Calculations on LiInW2O8 (lithium indium tungsten oxide) (space group C2/c) with r²SCAN yield a maximum polar-mode LO frequency ω_LO of 930 1/cm.